Simulation summary

DFT-PBE run on NbB3C3 (Pm-3n) finished: net magnetic moment μ = 0.00 Bohr magnetons per atom